DFT results

crystal; space group; method; ΔE_f [eV/atom]
orthorhombic Tm₅Pd₂Tl; #63; r²SCAN; -0.58